First-principles data

## Si36N22C28H54 model of a-SiCN:H at 39 at% H, reaction Si-CH3 + HBr → Si-Br + CH4 of one molecule with one Si-CH3 bond, single site chosen for a low-energy transition state: bond length 1.87 Å, Si under attack with 1 N and 3 C neighbors, departing C with 3 H and 1 Si neighbors and angles to the bond of 111°, 111° and 112°
r²SCAN+rVV10 results
remark: the glass is a bond-switching model
zero-point vibrational energy correction for the pre-reactive complex with respect to the separated molecule and glass: 0.05 eV
ZPE correction to the reaction energy (relative to the free gas and the empty glass, by-product removed to the gas phase): 0.09 eV